Within SCAN, Sc2In (P63/mmc) is found to have a density of states within about 0.2 eV of the Fermi energy of 1.265 states/eV per atom. Within PBE, tetragonal Al$_{3}$FeCo$_{2}$Ni$_{2}$ (I4mm) (-0.8% axial strain in the [100] direction) is found to have a density of states within about 0.2 eV of the Fermi energy of 0.502 states/eV per atom, a spin polarization near the Fermi level of -17.91 % and a maximum local spin moment of 2.770 μ_B. Nb2IrNiSi2 (R-3m) was studied in PBEsol, where its density of states within about 0.2 eV of the Fermi energy equals 0.421 states/eV per atom. A sheet of VS2 (on the lattice of VSe2) was studied in WC (remark: doubtful), where its density of states within about 0.2 eV of the Fermi energy equals 0.641 states/eV per atom and its maximum local spin moment equals 0.439 μ_B. Within LDA, orthorhombic Fe$_{3}$NiB$_{2}$ (Fmm2) ((001) in-plane biaxial strain of -2%) is found to have a density of states within about 0.2 eV of the Fermi energy of 0.912 states/eV per atom, a spin polarization near the Fermi level of -29.42 %, a maximum local spin moment of 1.419 μ_B, an E$_{strained}$ − E$_{unstrained}$ of 7.881 meV/atom and a half-trace of the in-plane stress tensor (compression negative) of -8.499 GPa. Within LDA, Rh (Fm-3m) (at 5 GPa) is found to have a density of states within about 0.2 eV of the Fermi energy of 1.287 states/eV per atom and a mean Fermi velocity ⟨v$_{F}$⟩ of 6.202 10⁵ m/s. trigonal TiW$_{3}$C$_{2}$N$_{2}$ (P3m1) (+0.8% axial strain in the [1$\bar{1}$00] direction) was studied in PBEsol, where its density of states within about 0.2 eV of the Fermi energy equals 0.364 states/eV per atom, its E$_{strained}$ − E$_{unstrained}$ equals 0.945 meV/atom and its uniaxial stress (+ tensile, − compressive) equals 4.309 GPa. Within PBEsol, CsCl-type FeRh ((001) biaxial strain, ε$_{∥}$ = -4.5%, ε$_{⊥}$ = 0) is found to have a density of states within about 0.2 eV of the Fermi energy of 1.321 states/eV per atom, a mean Fermi velocity ⟨v$_{F}$⟩ of 3.003 10⁵ m/s, a spin polarization near the Fermi level of -40.75 %, a maximum local spin moment of 2.945 μ_B, an E$_{strained}$ − E$_{unstrained}$ of 90.27 meV/atom and a half-trace of the in-plane stress tensor (compression negative) of -25.92 GPa. In the lab, unstrained FeRh (CsCl type, Pm-3m) shows an ordered moment of 3.3 μB (for Fe, antiferromagnetic state, low temperature, near-equiatomic).